## Tm6Zn23 (Fm-3m)
r²SCAN results
one-dimensional rms displacement of Tm atoms at 0 K: 0.034 Å
one-dimensional rms displacement of Zn atoms at 0 K: 0.045 Å

## VTiO3 (R-3)
PBEsol+U results
vibrational frequency with the highest IR intensity: 566 cm^-1
intensity of the strongest infrared line: 1941 km/mol
sum of IR intensities: 6416 km/mol
maximum polar-mode LO frequency ωLO: 675 cm^-1